First-principles data

A Zn atom (bonded to 4 O; 3.93 Å from the defect) at interstitial H (charge +1; as a hydroxyl; nearest metals Ga at 2.3 Å, Zn at 2.5 Å, Ga at 2.7 Å, In at 2.7 Å and Ga at 3.0 Å) in amorphous phase of In-Ga-Zn-O with 3:2:1 cation stoichiometry was studied in LAK on r2SCAN geometries (remark: such values missed their lab check; a learned potential made the glass; the sign means little, as η is near 1), where its zinc-67 quadrupolar coupling C_Q equals -20.1 MHz. Within TASK on r2SCAN geometries, tetragonal SnO2 (P42/mnm) with 4.17% of the Sn atoms replaced by Te (1.1×10²¹ cm⁻³) (periodically doped with neutral impurities, r2SCAN cell parameters from before doping, excluding SOC) (remark: not checked against measurements; one dopant per cell can't show mixed charge states) is found to have a number of free charge carriers in the host bands per impurity atom of 0.00. Within PBEsol ΔSCF on r2SCAN+rVV10 geometries, a B atom (bonded to 3 Cl, and to As of the surface) of intact adsorbed BCl3 on bare GaAs(110) (coverage 0.74 per nm²) (remark: its lab check passed, but had no case like this) is found to have a B 1s binding energy (referenced to the vacuum level of the adsorbate-free surface, calibrated to one measured line) of 197.06 eV. Within r2SCAN+rVV10, an ordered monolayer of NbOI2-type NbOFCl with alternating Cl and F bridges whose metals pair up across Cl (uniform polarization reversal, lattice kept fixed, s = all-atom arc length along the path) (remark: not checked against measurements) is found to have an energy relative to the initial state at s = 0.04 Å of 2.0 meV per 8-atom cell, an energy relative to the initial state at s = 0.08 Å of 6.6 meV per 8-atom cell, an energy relative to the initial state at s = 0.12 Å of 10.3 meV per 8-atom cell, an energy relative to the initial state at s = 0.2 Å of 0.2 meV per 8-atom cell and an energy relative to the initial state at s = 0.26 Å of -4.7 meV per 8-atom cell. Within ωB97M-V//ωB97X-D3(BJ), the gas-phase dissociative ionization e⁻ + Sn(OH)(iPr-amd) → Sn(OH)⁺ + iPr-amd + 2 e⁻ (iPr-amd: N,N'-diisopropylacetamidinato) (remark: not checked against measurements) is found to have an E_th (thermochemical, 0 K) of 10.26 eV. Within HSE06-D3(BJ)//r2SCAN+rVV10, the reaction O-AlH2(NEtMe2)* + NH3 → O-AlH(NH2)(NEtMe2)* + H2 (co-reactant's ligand exchange; following O-H* + AlH3(NEtMe2) → O-AlH2(NEtMe2)* + H2; the grafted Al is bonded to one O of the surface) on (101) surface of α-cristobalite SiO2 with 4.9 Q³ silanols per nm² (simulation cell of area 1.63 nm²) (remark: r2SCAN+rVV10 missed its lab check on barriers; a lower path may exist) is found to have an activation energy from the adsorbed state of 0.67 eV, a transition-state energy relative to the separated reactants of -0.02 eV and a reverse energy barrier from the product state before desorption of 0.84 eV. An O atom (bonded to 3 In and 1 Zn; 2.74 Å from the defect) at an O vacancy (charge 0; the missing O was bonded to 2 In and 1 Ga; nearest metals In at 1.6 Å, Ga at 1.7 Å, In at 2.2 Å, In at 3.1 Å and Zn at 3.5 Å) in amorphous phase of In-Ga-Zn-O with 3:1:1 cation stoichiometry was studied in r²SCAN (remark: not checked against measurements; a learned potential made the glass; with the core hole its sign may differ), where its O 1s XPS binding energy shift (initial-state approximation) referenced to the mean of all O sites in the defect-free film equals -0.10 eV and its O 1s binding energy shift in the initial-state approximation, relative to the same atom without the defect equals -0.17 eV. cleavage of hydrogen from surface-bound SiH2I2, with SiHI2 and H both staying adsorbed, on NbSi2(10-12) terminated by silicon was studied in harmonic transition-state theory on rev-vdW-DF2 (remark: this method missed its lab check on barriers; an adsorbate has partly split; the barrier may be far too high, as the top wasn't joined to the reactant; it probably has a faster way to split; no saddle, as the path falls straight to the products; further bonds break past the saddle), where its log10(k_1/s⁻¹), forward step, T = 200 °C equals 8.7, its log10(k_1/s⁻¹), forward step, T = 300 °C equals 9.4 and its log10(k_1/s⁻¹), forward step, T = 400 °C equals 9.9. the aqueous-phase deprotonation step [Ag(C5H7O2)(H2O)2] → [Ag(C5H7O2)(OH)]⁻ + H2O + H⁺ (ligand, in any protonation state: acetylacetonate) was studied in r2SCAN-D4/SMD//B3LYP-D4 with 12 explicit outer waters (remark: the same calculation in ωB97M-V/SMD missed its lab check; the method's mean absolute error on like measurements is 2.6 log units), where its pK_a at 25 °C equals 7.4. CCHCHCC on Al/Ir-terminated IrAl(110) with 15.6 preadsorbed Al atoms/nm² (A = 1.02 nm²) was studied in optB88-vdW//rev-vdW-DF2 (remark: the same calculation in rev-vdW-DF2 missed its lab check on clean surfaces; the surface itself rearranges), where its formation energy ΔE_f with respect to gaseous CH4 and H2 equals 6.60 eV and its adsorption energy penalty vs. the clean surface (positive = weaker binding) equals -0.40 eV. the reaction SiH4* → SiH3* + H* on Co/Si-terminated CoSi(100) precovered with 1.9 (EtCp) per nm² (A = 1.56 nm²) was studied in rev-vdW-DF2 (remark: not checked against measurements; it may split as it lands), where its ΔE_rxn (species adsorbed separately) equals -0.34 eV. The recoil ejection of H from the surface of non-crystalline InGaZnO4 with OH, in reconstructed form (individual trajectory of hydrogen recoiling perpendicularly outward from the very top of the slab, initial kinetic energy 6.049 eV, 1 H–O bond to the surface, 0 K, 1.16 nm² cell) was studied in r2SCAN molecular dynamics (remark: a learned potential made the glass), where its outward z-displacement of H at time 1.67 fs equals 0.53 angstrom, its outward z-displacement of H at time 3.85 fs equals 1.03 angstrom, its outward z-displacement of H at time 7.53 fs equals 1.52 angstrom and its outward z-displacement of H at time 15.1 fs equals 2.04 angstrom.